formula; case; theory; O-Ti-O angle [degrees]
gaseous TiCl2(OMe)2; name: dichlorodimethoxotitanium; ωB97X-D3(BJ); 109